Computed values

- LuMn2O5(OH) (Cm): DFT (r2SCAN) calculated min. direct gap 2.35 eV